Computed values

CaPdCoP2 in I-4m2; PET-OMat-S (machine-learned potential); Hill shear modulus: 61.33 GPa; VRH-averaged elastic modulus E: 155.1 GPa; maximum phonon frequency at Γ (simulation cell): 375.0 cm-1; Hill-averaged Poisson ratio: 0.264; longitudinal wave velocity of the polycrystalline aggregate: 5.795 km/s; vt (polycrystal): 3.280 km/s